| formula | system | method | remark | fraction of the conduction band edge state on titanium [%] | conduction band edge spin splitting (minority minus majority) [eV] |
|---|---|---|---|---|---|
| hexagonal GaN (P63mc) with Ti substituting for 2.78% of the Ga atoms (1.2×10²¹ cm⁻³) | neutral dopants repeated periodically, r2SCAN lattice constants of the undoped host, site symmetry m (C<sub>s</sub>), SOC neglected | r2SCAN meta-GGA | not checked against measurements; another form is close in energy, and other methods may prefer it; dopant states pin the Fermi level, so the carrier count is an estimate | 0.4 | 0.008 |